Calculated properties

| Crystal | Case | Method | Remark | Result |
|---|---|---|---|---|
| NbCl5 adsorbed on amorphous SiO2 with 4.1 OH per nm² | coverage 0.69 per nm², intact | ωB97M-V//r2SCAN+rVV10 | the same calculation in r2SCAN+rVV10 missed its lab check; one small patch, and a learned potential made the glass; the surface is metastable, as it has a lower form | adsorption energy, defined as E(adsorbate/surface) − E(surface) − E(free adsorbate) -1.15 eV |
| gas-phase ion-pair formation e⁻ + TiEtCl → TiEt⁺ (rearranged) + Cl⁻ + e⁻ | - | r2SCAN-D4//ωB97X-D3(BJ) | not checked against measurements | thermodynamic threshold energy at 0 K 7.59 eV |
| reaction Ru(EtCp)2* → Ru(EtCp)* + (EtCp)* on Ru(0001) precovered with 10.1 H per nm² | 1.59 nm² cell | r2SCAN+rVV10//rev-vdW-DF2 | the same calculation in rev-vdW-DF2 missed its lab check on clean surfaces' barriers; the search may have missed a lower arrangement of the layer; DFT didn't follow the whole path | intrinsic activation energy of the surface step, from the adsorbed reactant 1.55 eV |
| SiCl2OC(CH3)(CHC(CH3)(O))* → acac* + SiCl2* on the Si-terminated NiSi2(111) surface | acac: acetylacetonate | RPBE//rev-vdW-DF2 | - | intrinsic activation energy of the surface step, from the adsorbed reactant 1.27 eV |
| (111) rs-MgO/rs-BeO SL | 5 and 1 cation planes in turn, stress-free | r2SCAN+rVV10 | not checked against measurements | ΔE vs. 0.833 rocksalt MgO + 0.167 wurtzite BeO 148.1 meV per formula unit |
| amorphous InGaZnO4 | Zn atom (bonded to 5 O; to 4 O without the defect; 3.97 Å from the defect) at an O vacancy (charge +2; the missing O was bonded to 3 In; nearest metals In at 2.1 Å, In at 2.2 Å, In at 2.2 Å, Zn at 3.0 Å and In at 3.2 Å) | HSE06 on r2SCAN geometries | such values missed their lab check; a learned potential made the glass | C_Q(⁶⁷Zn) -16.7 MHz |
| substitutional N on the O site in amorphous Ga-Zn-O (Ga:Zn = 5:1) | at an O site originally bonded to Ga at 1.81 Å, Ga at 1.84 Å, Zn at 2.08 Å | r²SCAN | a learned potential made the glass; not checked against measurements, and a related check on crystals missed; one site in one model | reaction energy for filling the oxygen vacancy with ½N2 (charge state 0 → -1, Fermi level at the CBM, negative if favorable) -0.15 eV; reaction energy for filling the oxygen vacancy with ½N2 (charge state +2 → -1, Fermi level at the CBM, negative if favorable) -1.08 eV |
| bare RuAl(110) surface | Cl atom (bonded to Ta, and to Ru of the surface; one of 4 alike) of intact adsorbed TaCl5, coverage 1.00 per nm² | r2SCAN ΔSCF on r2SCAN+rVV10 geometries | not checked against measurements; at best metastable, as a reacted form is lower | Cl 2p3/2 binding energy shift relative to Cl bonded to Ta in gas-phase TaCl5 (2.32 Å from its heavy neighbor), with the adsorbate-free surface's work function added -2.05 eV; initial-state part of the Cl 2p3/2 shift (relative to Cl bonded to Ta in gaseous TaCl5, 2.32 Å from its heavy neighbour, after adding the adsorbate-free surface's work function) 0.31 eV; final-state (screening) part of the Cl 2p3/2 shift (relative to Cl bonded to Ta in gaseous TaCl5, 2.32 Å from its heavy neighbour, after adding the adsorbate-free surface's work function) -2.36 eV |
| Ta/N co-substituted polar orthorhombic HfO2, Ta at 12.5% of the cation sublattice and N at 6.25% of the anion sublattice | stress-free, one quasi-random Hf28Ta4O60N4 cell, uniform polarization reversal with the polar and spacer layers swapping roles | r2SCAN+rVV10 | - | transition-state cell volume normalized per cation site 34.85 Å³; calculated band gap (at the transition state) 3.60 eV |
| amorphous HfO2 film surface with an areal OH density of 6.7/nm² | reaction Hf(NMe2)4 → HfC8H24N4(H)* (in which the surface's O-H bond parts, with what it took from the surface in brackets; Hf(NMe2)4 = tetrakis(dimethylamido)hafnium) at a full inhibitor layer of pyrrole (bound by pyrrole + OH* → C4H4N* + H2O; 3.3 per nm²), 1.19 nm² cell, gas at 10 Pa | transition-state theory on r2SCAN+rVV10 | not checked against measurements; from a constrained structure, not a true saddle; one patch of a glass that a learned potential made; the product can fall back, so it assumes a further step that takes 1 s; the top may be a constrained point on the way into the layer; with estimated vibrations | log10 of the net rate per site in s⁻¹ at 150 °C, ignoring competing reactions -2.2; log10 of the net rate per site in s⁻¹ at 250 °C, ignoring competing reactions -5.4; log10 of the net rate per site in s⁻¹ at 350 °C, ignoring competing reactions -7.9 |
| dissociative (e,2e) reaction of gas-phase PdI yielding Pd⁺ and atomic I | - | CCSD(T)//ωB97X-D3(BJ) | not checked against measurements; includes a large, rough spin-orbit shift | thermodynamic threshold energy at 0 K 10.27 eV |
| splitting of an adsorbed C2H6 molecule into 2 CH3 adspecies on Ni(111) | - | harmonic transition-state theory on RPBE//rev-vdW-DF2 | - | log10 of the reverse rate constant in s⁻¹ at 300 °C, per site at unit coverages -3.0; log10 of the reactive uptake coefficient per gas-surface collision at T = 300 °C -25.9 |
| 4H-silicon carbide | rhodium interstitial defect, in its lowest form at each charge | HSE06 | the spin is unsure; not checked against measurements | lowest of the three principal elastic dipole components, charge +1, Fermi level pinned to the VBM (positive = lattice dilation) 14.5 eV; median eigenvalue of P_ij for q = +1 and E_F = E_v (positive = lattice expansion) 24.4 eV; elastic dipole tensor, max. principal value (q = +1, E_F at VBM, > 0 for expansion) 24.4 eV |
| fcc Cu Σ11 (113)[1-10] symmetric tilt GB with S at the boundary | substituting for Cu, 4.72 solute atoms per nm² | PBEsol + Landauer transport | the same calculation in r2SCAN missed its lab check on pure metals' clean boundaries; may not be converged | solute-induced increase in specific grain boundary resistance 0.624 fΩ m²; area-normalized resistance 0.689 fΩ m²; average probability of electron reflection 43.9 %; G/A (Landauer) 0.6377 ×10¹⁵ S/m² |
| gaseous WOBr2 | name: dibromooxotungsten | ωB97M-V//ωB97X-D3(BJ) | - | W 5d component of the MO hosting the attached electron after geometry relaxation of the anion 68 %; W 6s component of the MO hosting the attached electron after geometry relaxation of the anion 29 %; root-mean-square (RMS) radius of the orbital occupied by the extra electron in the geometry-optimized anion 1.6 angstrom |
| decomposition of surface-bound HCOOH to surface-bound COOH and H on Rh(111) with 6.0 coadsorbed Cl atoms per nm² | 1.01 nm² cell | r2SCAN+rVV10//rev-vdW-DF2 | the same calculation in rev-vdW-DF2 missed its lab check on clean surfaces' barriers; the slab's lower magnetic state isn't used | intrinsic activation energy of the surface step, from the adsorbed reactant 0.52 eV; E_a of the reverse step, with the products adsorbed apart as the reference 0.87 eV |
| amorphous Si3N4, surface groups: 4.3 NH2/nm² + 4.3 NH/nm² | reaction N-H* + MoCl5 → N-MoCl4* + HCl at a full inhibitor layer of benzoic acid (bound by PhCOOH + NH2* → C7H5O2* + NH3; 4.3 per nm²), less one molecule per cell,, 1.16 nm² cell, gas at 10 Pa | transition-state theory on r2SCAN+rVV10 | not checked against measurements; its edge-sharing tetrahedra may be unusually reactive; one patch of a glass that a learned potential made; the slab has a lower form; with estimated vibrations | log10 of the net rate per site in s⁻¹ at 250 °C, ignoring competing reactions -15.4; log10 of the net rate per site in s⁻¹ at 400 °C, ignoring competing reactions -12.4; log10 of the net rate per site in s⁻¹ at 550 °C, ignoring competing reactions -10.5 |
| hydrolytic scission of the Si–N linkage of Si(NHSiH3)2F-NHSiH3, a molecular model of silicon nitride, facilitated by F⁻ in aqueous medium | 3 further explicit waters, etchant at 1 mol/L, associative path | PBE0-D3(BJ)/SMD//B3LYP-D4 | this method missed its lab check; ωB97M-V's Si-N barriers are far below those from measured etch rates | activation free energy at 25 °C (largest rise from the reactants or any earlier minimum) 66.1 kJ/mol; lg(k/s⁻¹) per bond from Eyring theory at 25 °C and c(etchant) = 1 mol/L 1.2 |
| gas-phase ion-pair formation e⁻ + Si(nPr)Cl3 → SiCl3⁻ + nPr⁺ (rearranged) + e⁻ | - | PBE0-D3(BJ)//ωB97X-D3(BJ) | not checked against measurements | thermodynamic threshold energy at 0 K 8.13 eV |
| SiCl3F* → SiCl2F* + Cl* on the Mo/Si-terminated (110) surface of tetragonal MoSi2 | - | harmonic transition-state theory on r2SCAN+rVV10//rev-vdW-DF2 | the same calculation in rev-vdW-DF2 missed its lab check on barriers; the saddle has no imaginary mode on a rigid slab; the barrier may be too low, as DFT didn't follow the whole path | log10 k_fwd (s⁻¹) at 200 °C 7.5; log10 k_fwd (s⁻¹) at 300 °C 8.4; log10 k_fwd (s⁻¹) at 400 °C 9.0; log10 of the reverse rate constant in s⁻¹ at 300 °C, per site at unit coverages 5.2; log10 of the reactive uptake coefficient per gas-surface collision at T = 300 °C 0.0 |
| clean CoSi2(111) surface with Si–Co–Si trilayer termination | surface Co atom (bonded to H and 7 Si; 0.6 Å below the adsorbate-free surface's top heavy atom) beside reacted SiH3(NiPr2) (split into C6H16NSi (on Co and Si) and H (on Co and Si)), coverage 0.91 per nm² | r2SCAN ΔSCF on r2SCAN+rVV10 geometries | its lab check passed, but had no case like this; its calibration, in a metal, may not carry over; other products may be lower | Co 2p3/2 binding energy (referenced to the Fermi level, calibrated to one measured line) 778.48 eV |
| an isolated pair of neutral Be and Ca atoms | lowest electronic state found, head-on collision, by centre-of-mass energy | scalar-relativistic PBE0 | not checked against measurements | minimum approach distance at an energy of 1 eV 2.198 angstrom; minimum approach distance at an energy of 3 eV 1.782 angstrom; minimum approach distance at an energy of 10 eV 1.286 angstrom; minimum approach distance at an energy of 30 eV 0.982 angstrom; minimum approach distance at an energy of 100 eV 0.702 angstrom; minimum approach distance at an energy of 300 eV 0.4601 angstrom |
| gaseous AlCl3(AsH3)⁺ | doublet, in loosely held pieces, cation of: (arsine)trichloroaluminium | ωB97X-D3(BJ) | DFT may falsely share the charge between the ion's pieces | shortest d(Al–Cl) 2.029 angstrom; d(Al–As) 3.692 angstrom |
| single H substituting for one O in amorphous In–Zn oxide of composition In:Zn = 2:1 | mean over 5 sites with 3 In + 1 Zn around the site | HSE06 | a learned potential made the glass; not checked against measurements; leaves out levels buried in the valence band; some of its traps are shallow in r2SCAN, and may ionise in a larger cell | filled KS defect level vs. CBM, q = -1 -0.49 eV |